First-principles data

monoclinic Mg3CdZn2S6 (space group Cm, No. 8), neutral zinc-on-magnesium antisite defect (site 3 of 3), 36-atom cell, from the pure elements by DFT-r2SCAN -> formation enthalpy 1.36 eV
cubic Mg2YAu (space group F-43m, No. 216), neutral missing yttrium atom, 32-atom cell, from the pure elements by PET-OMat-S (machine-learned potential) -> formation enthalpy -0.68 eV
cubic Nb2VMo (space group F-43m, No. 216), neutral missing vanadium atom, 32-atom cell, from the pure elements by DFT-PBEsol -> formation enthalpy 3.06 eV
Fe5Al3 (space group Im-3m), neutral Fe vacancy (next to 8 Fe), 32-atom cell, Al-rich by DFT-r2SCAN -> formation enthalpy 1.50 eV
rhombohedral MnFe4Co3 (space group R-3m, No. 166), neutral missing manganese atom, 32-atom cell, from the pure elements by DFT-r2SCAN -> formation enthalpy 2.60 eV
rhombohedral Ti2GeN (space group R-3m, No. 166), neutral missing nitrogen atom, 28-atom cell, from the pure elements by GAM (remark: doubtful: it includes the strain energy of another functional's geometry) -> formation enthalpy 2.35 eV
monoclinic SrMg3SnN4 (space group Cm, No. 8), neutral missing nitrogen atom (site 4 of 4), 27-atom cell, from the pure elements by DFT-HSE06 (remark: doubtful: it includes the strain energy of another functional's geometry) -> formation enthalpy 2.66 eV
tetragonal Hf5Zn (space group P4/mmm, No. 123), neutral missing zinc atom, 24-atom cell, Zn-rich by SevenNet-0 (machine-learned potential) -> formation enthalpy 1.43 eV
hexagonal LaSF (lanthanum sulfofluoride) (space group P63/mmc, No. 194), neutral sulfur self-interstitial, 24-atom cell, from the pure elements by DFT-PBEsol -> formation enthalpy 1.88 eV
La9ScSn2 (space group P4/mmm), neutral La vacancy (site 3 of 4), 24-atom cell, from the pure elements by DFT-HSE06 (remark: doubtful: it includes the strain energy of another functional's geometry) -> formation enthalpy 0.97 eV
orthorhombic Ag14GaGe (space group Amm2, No. 38), neutral nitrogen interstitial, 32-atom cell, from the pure elements by WC (remark: doubtful: it includes the strain energy of another functional's geometry) -> formation enthalpy 1.54 eV
tetragonal Ba2MnPt3Sn4 (space group P-4m2, No. 115), neutral missing tin atom (site 1 of 3), 30-atom cell, from the pure elements by PET-OMat-S (machine-learned potential) -> formation enthalpy 1.69 eV
rhombohedral K2SrCr2O8 (space group R-3m, No. 166), neutral missing strontium atom, 52-atom cell, from the pure elements by r²SCAN+rVV10 (remark: doubtful: the cell's symmetry or starting geometry may have kept it from a lower structure) -> formation enthalpy 12.12 eV
tetragonal Ti2Pt9Zn (space group P4/mmm, No. 123), neutral missing platinum atom (site 1 of 4), 24-atom cell, from the pure elements by AM05 (remark: doubtful: it includes the strain energy of another functional's geometry) -> formation enthalpy 2.04 eV
orthorhombic Nb12Al3Sn (space group Pmmm, No. 47), neutral aluminum-on-niobium antisite defect (site 2 of 5), 32-atom cell, from the pure elements by DFT-r2SCAN -> formation enthalpy -0.27 eV
monoclinic Ga8PAs4Sb3 (space group Cm, No. 8), neutral antimony-on-gallium antisite defect (site 5 of 8), 32-atom cell, from the pure elements by DFT-PBEsol -> formation enthalpy 1.79 eV
orthorhombic TiMo3Te8 (space group Pmm2, No. 25), neutral missing tellurium atom (site 2 of 4), 24-atom cell, from the pure elements by rVV10 -> formation enthalpy 2.85 eV
tetragonal RuPtNi2Al4 (space group P4/mmm, No. 123), neutral platinum-on-aluminum antisite defect, 32-atom cell, from the pure elements by r²SCAN+rVV10 -> formation enthalpy 1.13 eV
SrLa2Ag (space group P4mm), neutral Sr vacancy, 32-atom cell, from the pure elements by DFT-HSE06 (remark: doubtful: it includes the strain energy of another functional's geometry) -> formation enthalpy 1.07 eV
HfN (space group P63/mmc), neutral Hf vacancy, 36-atom cell, N-rich by DFT-PBEsol -> formation enthalpy 0.17 eV
trigonal MgMnTeO6 (space group P312, No. 149), neutral manganese self-interstitial, 27-atom cell, from the pure elements by DFT-HSE06 (remark: not the ground state; doubtful: it includes the strain energy of another functional's geometry) -> formation enthalpy 1.56 eV
K2TiWN4 (space group I-4), neutral Ti vacancy, 40-atom cell, from the pure elements by DFT-PBEsol -> formation enthalpy 11.89 eV
rhombohedral ZnV2O4 (space group R3m, No. 160), neutral missing oxygen atom (site 2 of 4), 28-atom cell, from the pure elements by DFT-PBEsol -> formation enthalpy 5.69 eV
rhombohedral Y3AlO6 (space group R-3, No. 148), neutral missing oxygen atom (next to 1 Al), 40-atom cell, from the pure elements by DFT-PBEsol -> formation enthalpy 6.79 eV
Ba2Pd6AlB (space group C2/m), neutral Al-on-Pd antisite, 30-atom cell, from the pure elements by DFT-PBEsol -> formation enthalpy 0.21 eV
orthorhombic SrAgIn2 (space group Cmcm, No. 63), neutral indium-on-silver antisite defect, 32-atom cell, from the pure elements by PET-OMat-S (machine-learned potential) -> formation enthalpy -0.02 eV
Hf4ZrSTe9, neutral missing hafnium atom (site 2 of 4) in a sheet, 30-atom cell, from the pure elements by rev-vdW-DF2 (remark: doubtful: it includes the strain energy of another functional's geometry) -> formation enthalpy 4.17 eV
hexagonal MgV4GaC2 (space group P-6m2, No. 187), neutral gallium-on-magnesium antisite defect, 32-atom cell, from the pure elements by DFT-HSE06 (remark: doubtful: it includes the strain energy of another functional's geometry) -> formation enthalpy -1.26 eV
tetragonal Rb2CuF5 (space group P4/mmm, No. 123), neutral missing rubidium atom, 32-atom cell, from the pure elements by DFT-r2SCAN -> formation enthalpy 6.78 eV
monoclinic Nb3WV2C6 (space group Pm, No. 6), neutral missing niobium atom (site 3 of 3), 24-atom cell, from the pure elements by r²SCAN+SOC (remark: doubtful: it includes the strain energy of another functional's geometry) -> formation enthalpy 4.10 eV
Ag7Cu (space group P4/mmm), neutral Cu vacancy, 32-atom cell, Cu-rich by MACE-MPA-0 (machine-learned potential) -> formation enthalpy 0.39 eV
monoclinic Ca3Hf2ZrAs6 (space group C2/m, No. 12), neutral missing calcium atom (site 1 of 2), 36-atom cell, from the pure elements by SevenNet-0 (machine-learned potential) -> formation enthalpy 3.08 eV